Computed values

## wurtzite zinc selenide, (11-20) surface plane, 6.1 Å film
PBE results
VBM depth below vacuum: 5.92 eV
experimental value: ZnSe (phase not stated): ionisation energy = 6.82 eV (photothreshold)

## rhombohedral CdMg2S5Zn2 (R3m), (11-20) surface plane, 5.9 Å film
PBE results
remark: doubtful: it includes the strain energy of another functional's geometry
E_surf: 0.45 J m⁻²

## orthorhombic bismuth selenoiodide (Pnma), (010) surface plane, 6.3 Å film
LDA results
E_surf: 0.50 J m⁻²

## ThCr2Si2-type As2LaPd2, (100) surface plane, 8.5 Å film
PBE results
remark: doubtful: it includes the strain energy of another functional's geometry
E_surf: 0.99 J m⁻²

## Hf3SiO8 (Cmmm), (010) surface, 9.9 Å film
r2SCAN results
VBM depth below vacuum: 7.45 eV

## PbTiCl6 (R3), sheet, 2 layers
HSE03 results
remark: doubtful: the cells may differ in a second way, such as a distortion that only some of them made, so their differences needn't come from the stated change
VBM depth below vacuum: 8.33 eV

## B2 TiOs (Pm-3m), (110) surface, 8.7 Å film
PBEsol results
work function: 4.78 eV

## trigonal B6N5P (P31m)
HSE06 results
computed largest eigenvalue gap in the neighborhood of the Fermi level: 4.721 eV
computed HOMO-LUMO energy gap ΔE_HL: 4.721 eV

## Li3N (P6/mmm)
PBEsol results
remark: doubtful
effective mass of electrons: 0.31 m0

## rhombohedral C4Si3Sn (R3m)
HSE06@PBE results
computed largest eigenvalue gap in the neighborhood of the Fermi level: 1.401 eV
computed HOMO-LUMO energy gap ΔE_HL: 1.401 eV

## orthorhombic dicobalt carbide (Pnnm), (100) surface plane, 4.3 Å film
PET-OMat-S (machine-learned potential) results
E_surf: 2.22 J m⁻²

## TiAl2 (I41/amd), (001) surface, 12.1 Å film
PET-OMat-S (machine-learned potential) results
E_surf: 1.54 J m⁻²